compound & symmetry & method & formation enthalpy [eV/atom] \\
\hline
Al5N3As2 & Cm & PBEsol & -0.8 \\